DFT results

Formula & Symmetry & Case & Theory & Remark & Result \\
\hline
orthorhombic CsGeI2Br & Pmmm & - & PET-MAD-S 1.6 (machine-learned potential) & - & GH 9.63 GPa; polycrystalline Young's modulus (Hill) 24.63 GPa; νH 0.279; polycrystalline longitudinal sound velocity 2.625 km/s; isotropic aggregate VS 1.454 km/s; Debye temperature derived from elastic moduli 141.8 K \\
tetragonal AuPd6Fe & P4/mmm & - & PBEsol & - & volume 15 Å^3/atom \\
hexagonal InBr2I & P6_3/mmc & - & PBEsol & doubtful: it relaxed to a cell whose proportions differ from the given one's by over 8% & E_form -0.5 eV atom⁻¹ \\
orthorhombic Pd3Co3Fe & Imm2 & 4 GPa & PBEsol & - & maximum first-shell Co–neighbour separation r_max 2.854 Å; ΔV/V -1.804 % \\